{"formula": "PdCuSbO", "sg": "P4/nmm", "xc": "HSE06", "elastic constant C33 [GPa]": 43.70, "elastic constant C44 [GPa]": 0.70, "VRH Poisson's ratio": 0.442}
{"formula": "YOs2Al2B", "sg": "P4/mmm", "xc": "HSE06", "elastic constant C33 [GPa]": 295.4, "elastic constant C44 [GPa]": 74.84, "VRH Poisson's ratio": 0.237, "longitudinal acoustic velocity (polycrystalline average) [km s⁻¹]": 5.868, "shear sound speed (polycrystalline) [km s⁻¹]": 3.445, "Debye temperature from elastic constants [K]": 452.8}
{"formula": "Ta2WNbP4", "sg": "P-6m2", "xc": "GGA-PBEsol", "elastic constant C33 [GPa]": 450.8, "elastic constant C44 [GPa]": 209.5, "VRH Poisson's ratio": 0.239, "longitudinal acoustic velocity (polycrystalline average) [km s⁻¹]": 6.243, "shear sound speed (polycrystalline) [km s⁻¹]": 3.654, "Debye temperature from elastic constants [K]": 487.4}
{"formula": "NbIrP", "sg": "P-62m", "xc": "GGA-PBEsol", "elastic constant C33 [GPa]": 329.0, "elastic constant C44 [GPa]": 125.1, "VRH Poisson's ratio": 0.324, "longitudinal acoustic velocity (polycrystalline average) [km s⁻¹]": 5.749, "shear sound speed (polycrystalline) [km s⁻¹]": 2.936, "Debye temperature from elastic constants [K]": 403.7}
{"formula": "Y2Au3Zn", "sg": "R-3m", "xc": "GGA-PBEsol", "elastic constant C33 [GPa]": 181.2, "elastic constant C44 [GPa]": 32.93, "directionally averaged bare plasma frequency [eV]": 4.645, "Drude ħω_p (ab-plane component) [eV]": 4.461, "Drude plasma energy ħω_p along the c axis [eV]": 4.991, "ρ0λ averaged over transport directions [10⁻¹⁶ Ω m²]": 11.49}
{"formula": "Y3CoAl3Sn2", "sg": "P-62m", "xc": "HSE12s", "elastic constant C33 [GPa]": 169.6, "elastic constant C44 [GPa]": 88.03, "VRH Poisson's ratio": 0.205, "longitudinal acoustic velocity (polycrystalline average) [km s⁻¹]": 5.462, "shear sound speed (polycrystalline) [km s⁻¹]": 3.326, "Debye temperature from elastic constants [K]": 395.1}
{"formula": "AgGaSiSe4", "sg": "I-4", "xc": "GGA-PBEsol", "elastic constant C33 [GPa]": 50.93, "elastic constant C44 [GPa]": 26.03, "VRH Poisson's ratio": 0.290, "longitudinal acoustic velocity (polycrystalline average) [km s⁻¹]": 3.446, "shear sound speed (polycrystalline) [km s⁻¹]": 1.875, "Debye temperature from elastic constants [K]": 214.2}
{"formula": "Zr3RuAl3Sn2", "sg": "P-62m", "xc": "GGA-PBEsol", "elastic constant C33 [GPa]": 200.1, "elastic constant C44 [GPa]": 84.37, "VRH Poisson's ratio": 0.300, "longitudinal acoustic velocity (polycrystalline average) [km s⁻¹]": 5.254, "shear sound speed (polycrystalline) [km s⁻¹]": 2.809, "Debye temperature from elastic constants [K]": 349.7}
{"formula": "HgSbP", "sg": "Cm", "xc": "rVV10", "remark": "doubtful: it relaxed to a cell whose proportions differ from the given one's by over 8%", "elastic constant C33 [GPa]": 15.13, "elastic constant C44 [GPa]": 6.11, "VRH Poisson's ratio": 0.304, "longitudinal acoustic velocity (polycrystalline average) [km s⁻¹]": 2.251, "shear sound speed (polycrystalline) [km s⁻¹]": 1.195, "Debye temperature from elastic constants [K]": 129.0}
{"formula": "Ga2Al2AsSb3", "sg": "P3m1", "xc": "GGA-PBEsol", "elastic constant C33 [GPa]": 120.0, "elastic constant C44 [GPa]": 24.46, "VRH Poisson's ratio": 0.270, "Vickers hardness (empirical model) [GPa]": 4.527, "longitudinal acoustic velocity (polycrystalline average) [km s⁻¹]": 4.453, "shear sound speed (polycrystalline) [km s⁻¹]": 2.499}
{"formula": "Ru5RhAl6", "sg": "P4/mmm", "xc": "GGA-PBEsol", "elastic constant C33 [GPa]": 349.1, "elastic constant C44 [GPa]": 129.7, "VRH Poisson's ratio": 0.276, "longitudinal acoustic velocity (polycrystalline average) [km s⁻¹]": 6.785, "shear sound speed (polycrystalline) [km s⁻¹]": 3.777, "Debye temperature from elastic constants [K]": 530.4}
{"formula": "Ga3NPSb", "sg": "P3m1", "xc": "HSEsol", "elastic constant C33 [GPa]": 184.6, "elastic constant C44 [GPa]": 38.33, "VRH Poisson's ratio": 0.380, "longitudinal acoustic velocity (polycrystalline average) [km s⁻¹]": 4.648, "shear sound speed (polycrystalline) [km s⁻¹]": 2.047, "Debye temperature from elastic constants [K]": 256.7}
{"formula": "Nb2Si3C5", "sg": "P3m1", "xc": "GGA-PBEsol", "elastic constant C33 [GPa]": 386.9, "elastic constant C44 [GPa]": 60.19, "VRH Poisson's ratio": 0.294, "longitudinal acoustic velocity (polycrystalline average) [km s⁻¹]": 8.478, "shear sound speed (polycrystalline) [km s⁻¹]": 4.577, "Debye temperature from elastic constants [K]": 668.1}
{"formula": "delta-WN", "sg": "P-6m2", "xc": "GGA-PBEsol", "elastic constant C33 [GPa]": 749.0, "elastic constant C44 [GPa]": 127.4, "VRH Poisson's ratio": 0.307, "longitudinal acoustic velocity (polycrystalline average) [km s⁻¹]": 6.309, "shear sound speed (polycrystalline) [km s⁻¹]": 3.331, "Debye temperature from elastic constants [K]": 512.9}
{"formula": "Ti3S2Se4", "sg": "P3m1", "xc": "rVV10", "elastic constant C33 [GPa]": 44.01, "elastic constant C44 [GPa]": 12.25, "VRH Poisson's ratio": 0.247}
{"formula": "LaY5Al4", "sg": "P4/mmm", "xc": "GGA-PBEsol", "elastic constant C33 [GPa]": 65.87, "elastic constant C44 [GPa]": 56.30, "VRH Poisson's ratio": 0.235, "longitudinal acoustic velocity (polycrystalline average) [km s⁻¹]": 4.609, "shear sound speed (polycrystalline) [km s⁻¹]": 2.714, "Debye temperature from elastic constants [K]": 307.4}
{"formula": "AlSiP", "sg": "R3m", "xc": "r²SCAN", "elastic constant C33 [GPa]": 198.5, "elastic constant C44 [GPa]": 45.94, "VRH Poisson's ratio": 0.245, "Vickers hardness (empirical model) [GPa]": 8.446, "longitudinal acoustic velocity (polycrystalline average) [km s⁻¹]": 8.437, "shear sound speed (polycrystalline) [km s⁻¹]": 4.902}
{"formula": "LaSc2Zn", "sg": "P4/mmm", "xc": "GGA-PBEsol", "elastic constant C33 [GPa]": 51.12, "elastic constant C44 [GPa]": 43.06, "directionally averaged bare plasma frequency [eV]": 4.138, "Drude ħω_p (ab-plane component) [eV]": 4.512, "Drude plasma energy ħω_p along the c axis [eV]": 3.265, "ρ0λ averaged over transport directions [10⁻¹⁶ Ω m²]": 11.07}
{"formula": "ScAlO3", "sg": "R3c", "xc": "vdW-DF3-opt2", "elastic constant C33 [GPa]": 248.9, "elastic constant C44 [GPa]": 101.9, "ω_max(Γ) of the simulation cell [cm⁻¹]": 696.4, "VRH Poisson's ratio": 0.269, "longitudinal acoustic velocity (polycrystalline average) [km s⁻¹]": 8.938, "shear sound speed (polycrystalline) [km s⁻¹]": 5.026, "experimental value": "ScAlO3 (Pnma): transverse speed of sound 4.86 km/s (polycrystal, bulk density 4.15 g/cm3); ScAlO3 (perovskite, Pnma): longitudinal speed of sound 10.08 km/s (isotropic aggregate)"}
{"formula": "CsMgN3O6", "sg": "R3", "xc": "HSE06", "elastic constant C33 [GPa]": 59.82, "elastic constant C44 [GPa]": 12.63, "VRH Poisson's ratio": 0.273, "longitudinal acoustic velocity (polycrystalline average) [km s⁻¹]": 3.881, "shear sound speed (polycrystalline) [km s⁻¹]": 2.169, "Debye temperature from elastic constants [K]": 297.6}
{"formula": "Hf2GeN", "sg": "P63/mmc", "xc": "HSE06", "elastic constant C33 [GPa]": 308.6, "elastic constant C44 [GPa]": 136.9, "VRH Poisson's ratio": 0.278, "longitudinal acoustic velocity (polycrystalline average) [km s⁻¹]": 5.042, "shear sound speed (polycrystalline) [km s⁻¹]": 2.795, "Debye temperature from elastic constants [K]": 374.5}
{"formula": "TaAu2", "sg": "P63/mmc", "xc": "HSE06", "elastic constant C33 [GPa]": 323.0, "elastic constant C44 [GPa]": 36.29, "VRH Poisson's ratio": 0.384, "longitudinal acoustic velocity (polycrystalline average) [km s⁻¹]": 3.852, "shear sound speed (polycrystalline) [km s⁻¹]": 1.670, "Debye temperature from elastic constants [K]": 216.2}
{"formula": "Ta2SiC", "sg": "P63/mmc", "xc": "r²SCAN", "elastic constant C33 [GPa]": 381.5, "elastic constant C44 [GPa]": 217.4, "VRH Poisson's ratio": 0.279, "longitudinal acoustic velocity (polycrystalline average) [km s⁻¹]": 5.724, "shear sound speed (polycrystalline) [km s⁻¹]": 3.167, "Debye temperature from elastic constants [K]": 438.9}
{"formula": "Zr4PdHg", "sg": "P4/mmm", "xc": "GGA-PBEsol", "elastic constant C33 [GPa]": 131.3, "elastic constant C44 [GPa]": 70.88, "VRH Poisson's ratio": 0.354, "longitudinal acoustic velocity (polycrystalline average) [km s⁻¹]": 4.412, "shear sound speed (polycrystalline) [km s⁻¹]": 2.099, "Debye temperature from elastic constants [K]": 256.6}